{"compound": "Re1 S1 Se3 Sn1", "space_group": "No. 6", "method": "rVV10", "heat of formation [eV atom⁻¹]": -0.22}
{"compound": "YMn3Ga9", "space_group": "C2/m", "method": "DFT (r2SCAN)", "magnetization M [Bohr magnetons per atom]": 0.67}
{"compound": "Cu1 Hf3", "space_group": "No. 123", "method": "hybrid DFT (HSE06)", "lowest zone-center optical phonon frequency (negative if imaginary) [cm^-1]": 80.69}
{"compound": "Ba1 O5 V2", "space_group": "No. 12", "method": "DFT (r2SCAN)", "heat of formation [eV atom⁻¹]": -2.90}